Computed values

r²SCAN on HSE06 geometries predicts that In on Ge's site next to a vacancy of Ge in diamond-cubic Ge in Fd-3m (at the measured lattice, charge 0, spin 1/2, about C2h symmetry, nucleus: Ge with 4 Ge at 2.44 to 2.45 Å, 4.13 Å from the atom with the most spin, mean of 4 alike) (remark: probably depends on the cell's size; sensitive to the k-mesh; the isotropic part lacks core polarization) has an a_iso(⁷³Ge) of -7.63 MHz and a ⁷³Ge axial hyperfine parameter b (defined by A∥ = a + 2b) of -0.86 MHz.
HSE06 gives a Fe-on-Si substitution in zinc-blende SiGe in F-43m (an ordered alloy, charge -2, spin 2, about Td symmetry, nucleus: Ge with 4 Si at 2.39 to 2.40 Å, 6.06 Å from the atom with the most spin, mean of 12 alike) (remark: the isotropic part lacks core polarization) an a_iso(⁷³Ge) of -0.64 MHz and a ⁷³Ge axial hyperfine parameter b (defined by A∥ = a + 2b) of -0.24 MHz.
DD-PBE0 on HSE06 geometries predicts that a Hg-on-Ge substitution in rutile germanium oxide (charge 0, spin 1, about D2h symmetry, nucleus: Ge with 6 O at 1.87 to 1.89 Å, 3.47 Å from the atom with the most spin, mean of 4 alike) (remark: the isotropic part lacks core polarization) has an a_iso(⁷³Ge) of 1.84 MHz and a ⁷³Ge axial hyperfine parameter b (defined by A∥ = a + 2b) of -0.09 MHz.